r²SCAN+rVV10 with HSE06 band edges gives TiO₂(112) (I4₁/amd) with a cubic LuPd(100) overlayer (remark: this method failed a lab check: a barrier's change between two metals on one substrate) an electron barrier of 0.21 eV and a hole barrier of 3.38 eV.
HSE06 + SOC gives the junction between In₀.₅₆₂₅Ga₀.₄₃₇₅As₀.₅₆₂₅P₀.₄₃₇₅ and GaAs on GaAs(001) an electron barrier from the first layer into the second of 0.191 eV, a hole barrier from the first layer into the second of -0.037 eV, a computed first layer's gap of 1.150 eV and a computed second layer's gap of 1.304 eV.
r²SCAN+rVV10 with HSE06 band edges predicts that cubic InAs(111)A with a trigonal Sb₂Te(0001) overlayer (remark: this method failed a lab check: a barrier's change between two metals on one substrate) has an electron barrier of 0.12 eV and a hole barrier of 0.17 eV.
r²SCAN+rVV10 gives monoclinic ScAl₃N₄(010) deposited on tetragonal MoO₂(101) (remark: this method missed its lab check) a static permittivity of the film along the normal of 9.16.
r2SCAN predicts that MgIn/BAs(001) has an interface energy of 0.23 J/m².
r²SCAN+rVV10 gives P63/mmc V2AlC(10-10) on P-4m2 CdZnTe2(100) [zincblende (110)] a shortest distance across of 2.43 Å and an interface dipole of -0.12 eV.
r²SCAN with HSE06 band edges predicts that VNi₃/CdTe(110) (remark: this method failed its lab check) has an electron barrier of -0.06 eV and a hole barrier of 1.30 eV.
r²SCAN with HSE06 band edges predicts that TaMoN/O-terminated diamond(001) (remark: this method failed its lab check) has an electron barrier of 3.38 eV and a hole barrier of 1.92 eV.